DFT results

Task: estimate the PBEsol result for Na2HgS2 (I4/mmm).
Answer: average high-frequency dielectric constant 4.067, long-wavelength index of refraction (isotropic average) 2.017, birefringence (ne − no) 0.504 and lowest zone-center optical phonon frequency (negative if imaginary) 18.40 cm^-1

Q: What does PBEsol give for Ac1 Cs1 S2 (#166)?
A: The average high-frequency dielectric constant is 4.639, the long-wavelength index of refraction (isotropic average) is 2.154 and the birefringence (ne − no) is -0.168.

Task: estimate the r2SCAN result for Na1 Se1 Te1 Tl1 (#24) (lattice parameters set to NaInSeTe values) (remark: doubtful).
Answer: average high-frequency dielectric constant 6.824 and long-wavelength index of refraction (isotropic average) 2.612

Q: What does PBEsol give for Cu1 Ge1 N1 O1 (#26) (remark: doubtful)?
A: The average high-frequency dielectric constant is 5.698 and the long-wavelength index of refraction (isotropic average) is 2.387.

Task: estimate the PBEsol result for As1 P3 Pd2 Rb4 (#6) (remark: doubtful).
Answer: average high-frequency dielectric constant 7.412 and long-wavelength index of refraction (isotropic average) 2.723

Q: What does HLE16 give for Br1 Ca1 H1 O1 (#186)?
A: The average high-frequency dielectric constant is 2.689, the long-wavelength index of refraction (isotropic average) is 1.640 and the birefringence (ne − no) is 0.005.

Task: estimate the HLE16 result for Cl4 Cs2 In1 K1 (#10).
Answer: average high-frequency dielectric constant 2.313 and long-wavelength index of refraction (isotropic average) 1.521

Task: estimate the PBEsol+U+D3(BJ)-ATM result for O6 V2 Zn1 (#5) (remark: doubtful: this method may have relaxed the cell to another structure than the given one).
Answer: average high-frequency dielectric constant 4.521

Task: estimate the r2SCAN+D3(BJ) result for B1 Be2 F2 K1 O3 (#155) (under biaxial strain of -0.75% in the (10-10) plane).
Answer: average high-frequency dielectric constant 2.157 and long-wavelength index of refraction (isotropic average) 1.468
As measured, unstrained B1 Be2 F2 K1 O3 (R32) has a refractive index of 1.487 (at 400 nm, in the basal plane).

Task: estimate the r2SCAN result for Cd1 Se4 Sn1 Zn1 (#82) ((001) in-plane biaxial strain of +2%, no out-of-plane cell relaxation) (remark: doubtful).
Answer: average high-frequency dielectric constant 6.826 and long-wavelength index of refraction (isotropic average) 2.613

Q: What does PBEsol give for Ba1 S2 Se4 Sr5 (#8)?
A: The average high-frequency dielectric constant is 5.258 and the long-wavelength index of refraction (isotropic average) is 2.293.

Q: What does r2SCAN+D3(BJ)-ATM give for Ag1 Sc1 Se2 (#160) (under uniaxial strain of +3% in the [0001] direction)?
A: The average high-frequency dielectric constant is 8.431 and the long-wavelength index of refraction (isotropic average) is 2.904.

Q: What does PBEsol give for Cd2 S3 Se1 Zn2 (#35) (remark: doubtful)?
A: The average high-frequency dielectric constant is 6.637 and the long-wavelength index of refraction (isotropic average) is 2.576.

Q: What does LDA give for RaPbTeO6 (P312)?
A: The average high-frequency dielectric constant is 3.812, the long-wavelength index of refraction (isotropic average) is 1.952 and the birefringence (ne − no) is -0.224.

Q: What does r2SCAN give for CsBe2Cl5 (C2)?
A: The average high-frequency dielectric constant is 2.603 and the long-wavelength index of refraction (isotropic average) is 1.613.

Task: estimate the LDA result for Li4IClBr2 (I-4).
Answer: average high-frequency dielectric constant 2.906, long-wavelength index of refraction (isotropic average) 1.705 and birefringence (ne − no) 0.001

Q: What does PBEsol give for Ba1 Cd1 Sb2 Sr1 (#8) (remark: doubtful)?
A: The average high-frequency dielectric constant is 12.36 and the long-wavelength index of refraction (isotropic average) is 3.515.

Task: estimate the HLE16 result for Ba1 F6 Sn1 (#166).
Answer: average high-frequency dielectric constant 2.022, long-wavelength index of refraction (isotropic average) 1.422 and birefringence (ne − no) 0.024

Task: estimate the PBEsol result for In5 O9 Y1 (#8) (remark: doubtful).
Answer: average high-frequency dielectric constant 5.247 and long-wavelength index of refraction (isotropic average) 2.291

Task: estimate the PBEsol result for Cd4 Hg1 S5 (#119) (remark: doubtful).
Answer: average high-frequency dielectric constant 7.369, lattice thermal conductivity at 300 K, averaged over x, y and z 3.105 W/(m K), phonon thermal conductivity κph in the plane normal to c at 300 K 3.665 W/(m K), directionally averaged lattice thermal conductivity at 300 K without isotope scattering 3.182 W/(m K) and long-wavelength index of refraction (isotropic average) 2.715

Task: estimate the r2SCAN+D3(BJ)-ATM result for Ca2 La1 O6 Ta1 (#14).
Answer: average high-frequency dielectric constant 4.150 and long-wavelength index of refraction (isotropic average) 2.037

Task: estimate the r2SCAN result for F6 Ge1 Sr1 (#225) (under biaxial strain of +1.2% in the (111) plane).
Answer: average high-frequency dielectric constant 1.790, long-wavelength index of refraction (isotropic average) 1.338 and birefringence (ne − no) -0.005

Task: estimate the PBEsol result for CsKRbLaI6 (R3).
Answer: average high-frequency dielectric constant 3.094, long-wavelength index of refraction (isotropic average) 1.759 and birefringence (ne − no) 0.009

Q: What does PBEsol give for HgMg3Te2Se2 (Amm2) (remark: doubtful)?
A: The average high-frequency dielectric constant is 7.388 and the long-wavelength index of refraction (isotropic average) is 2.718.